Within detailed balance with unit sticking on optB88-vdW//rev-vdW-DF2, the (CH3)3CNH2/Mo(111) adsorption system (remark: the same calculation in rev-vdW-DF2 missed its lab check on binding energies) is found to have a log10(kd/s⁻¹) for desorption at 200 °C of 2.1, a log10(kd/s⁻¹) for desorption at 300 °C of 4.6 and a log10(kd/s⁻¹) for desorption at 400 °C of 6.4.
the SiO/Ru(10-11) adsorption system was studied in detailed balance with unit sticking on r2SCAN+rVV10//rev-vdW-DF2 (remark: the same calculation in rev-vdW-DF2 missed its lab check on binding energies), where its log10(kd/s⁻¹) for desorption at 200 °C equals -25.7, its log10(kd/s⁻¹) for desorption at 300 °C equals -18.3 and its log10(kd/s⁻¹) for desorption at 400 °C equals -13.2.